Computed values

Task: estimate the r2SCAN with HSE06 band edges result for an O atom occupying an As lattice site (OAs) in rhombohedral B6As [R-3m, rhombohedral] (in the growth that favours it most).
Answer: defect formation energy at mid-gap 3.89 eV

Q: What does r2SCAN+rVV10 give for Ti2TeSe3 [Pm]?
A: The E_exfol is 20.8 meV/Å², the E_exf per atom is 78 meV/atom, the monolayer DOS at EF is 0.27 per eV per atom, the monolayer band overlap is 0.42 eV and the vacuum potential jump across the isolated layer is 0.10 eV.

Q: What does DFT (r2SCAN) give for hexagonal Co3GaGe2(10-11) [P6/mmm, hexagonal] (terminated by half a plane of CoGa over Ge)?
A: The local magnetic moment of the topmost Co atoms is 1.60 Bohr magnetons.

Q: What does r2SCAN with HSE06 band edges give for a N vacancy defect (VN) in orthorhombic Ba2Si5N8 [Pmn2_1, orthorhombic] (site 2a at 0 0.8 0.84, in the growth that favours it most)?
A: The formation energy (charge +2, Fermi level at VBM) is -1.00 eV, the formation energy (charge +1, Fermi level at VBM) is -0.42 eV, the formation energy (charge 0, Fermi level at VBM) is 2.67 eV and the formation energy (charge -1, Fermi level at VBM) is 6.16 eV.

Q: What does r2SCAN with HSE06 band edges give for a Ga vacancy defect (VGa) in monoclinic Cu2GaAlSe2S2 [C2, monoclinic] (in the growth that favours it most) (remark: further charges may be stable)?
A: The defect formation energy at mid-gap is 1.76 eV.

Q: What does r2SCAN with HSE06 band edges give for Ba vacancy in Ba4PtTi2O10 [Cmce] (site 8f at 0 0.23 0.1) (remark: further charges may be stable)?
A: The E(1−/2−) - E_VBM is 0.92 eV and the E_CBM - E(1−/2−) is 2.79 eV.

Task: estimate the r2SCAN+rVV10 result for the (100) surface of ThTe [Pm-3m] (ending in half a plane of Te over Th).
Answer: vacuum work function 4.44 eV

Task: estimate the DD-RSH-CAM result for a N atom occupying an O lattice site (NO) in tetragonal Ba2MgSi2O7 [P-42_1m, tetragonal] (site 2c at 0 0.5 0.86).
Answer: E(1+/0) - E_VBM 2.41 eV, E_CBM - E(1+/0) 6.13 eV, E(0/1−) - E_VBM 4.33 eV and E_CBM - E(0/1−) 4.21 eV

Q: What does hybrid DFT (HSE06) give for 2H-CuFeO2(11-20) (terminated by CuFeO2 over CuFeO2, from the bulk band edges)?
A: The E_vac − E_CBM is 3.47 eV.

Q: What does DFT (r2SCAN) give for tetragonal Nb7Mo(100) [P4/mmm, tetragonal] (terminated by Nb3Mo over 4 Nb)?
A: The vacuum work function is 3.60 eV.

Task: estimate the r2SCAN with HSE06 band edges result for S on F's site in Ag2Zn3F8 [C2/m] (site 4i at 0.1 0 0.67) (remark: further charges may be stable).
Answer: E(0/1−) - E_VBM 2.05 eV and E_CBM - E(0/1−) 1.55 eV

Q: What does DFT (r2SCAN) give for the (110) surface of ScAg4 [I4/m] (ending in Ag over Ag and Sc)?
A: The surface energy γ is 1.34 J/m2.

Task: estimate the DFT (r2SCAN) result for a C atom occupying a Si lattice site next to a Mg atom occupying a Si lattice site (CSi–MgSi) in beta-Si3N4 (remark: some electrons of C_Si–Mg_Si(-4) may be the host's own; C_Si–Mg_Si(-4) may not be converged).
Answer: metastable E(3−/4−) - E_VBM 4.37 eV

Q: What does r2SCAN with HSE06 band edges give for a Li atom occupying a Zn lattice site (LiZn) in chalcopyrite ZnSnN2 [I-42d, tetragonal] (in equilibrium with the phases into which the crystal would decompose)?
A: The formation energy (charge 0, Fermi level at VBM) is 2.52 eV and the formation energy (charge -1, Fermi level at VBM) is 2.57 eV.

Task: estimate the DFT (r2SCAN) result for orthorhombic FeAl2(111) [Fddd, orthorhombic] (terminated by Al over Al and Fe).
Answer: vacuum work function 4.10 eV

Q: What does hybrid DFT (HSE06) give for the (010) surface of PtSnS [Pca21] (ending in S over Pt, from the bulk band edges)?
A: The E_vac − E_CBM is 5.03 eV.